Calculated properties

Mo₂V₄O₁₃ [P1]; r²SCAN+U; 45 component of the elastic stiffness tensor in Voigt notation -1.3 GPa; 46 component of the elastic stiffness tensor in Voigt notation -5.4 GPa; 56 component of the elastic stiffness tensor in Voigt notation 4.9 GPa
RuMn₃Y₂Si₄ [P4̄m2]; r²SCAN; 11 component of the elastic stiffness tensor in Voigt notation 209 GPa; 12 component of the elastic stiffness tensor in Voigt notation 69.8 GPa; 13 component of the elastic stiffness tensor in Voigt notation 68.4 GPa; 33 component of the elastic stiffness tensor in Voigt notation 215 GPa; 44 component of the elastic stiffness tensor in Voigt notation 88.6 GPa; 66 component of the elastic stiffness tensor in Voigt notation 87.5 GPa
La₄Se₃S [Cmmm]; r²SCAN+rVV10; 11 component of the elastic stiffness tensor in Voigt notation 124 GPa; 12 component of the elastic stiffness tensor in Voigt notation 21.4 GPa; 13 component of the elastic stiffness tensor in Voigt notation 86.1 GPa; 22 component of the elastic stiffness tensor in Voigt notation 190 GPa; 23 component of the elastic stiffness tensor in Voigt notation 21.9 GPa; 33 component of the elastic stiffness tensor in Voigt notation 124 GPa
MnSO4 [Pmn21]; r²SCAN+U; 11 component of the elastic stiffness tensor in Voigt notation 154 GPa; 12 component of the elastic stiffness tensor in Voigt notation 55.4 GPa; 13 component of the elastic stiffness tensor in Voigt notation 60.1 GPa; 22 component of the elastic stiffness tensor in Voigt notation 109 GPa; 23 component of the elastic stiffness tensor in Voigt notation 35.0 GPa; 33 component of the elastic stiffness tensor in Voigt notation 114 GPa